BSE on r2SCAN predicts that nitrogen trifluoride (NF$_3$) (R3c, rhombohedral) has a F K-edge linear dichroism of 2.98 Mb and a BSE depth of the lowest-energy F K-edge XAS peak below the CBM of 8.7 eV.
BSE on r2SCAN predicts that nitryl fluoride (NO$_2$F) (Cmcm, orthorhombic) has a F K-edge linear dichroism of 11.19 Mb and a BSE depth of the lowest-energy F K-edge XAS peak below the CBM of 6.3 eV.